Computed values

hexagonal YbAuIn (P-62m) by r²SCAN → formation energy -0.80 eV/atom